{"compound": "CdSbGaS4", "space_group": "#82", "method": "PBE", "m_e* [m_e]": 0.50}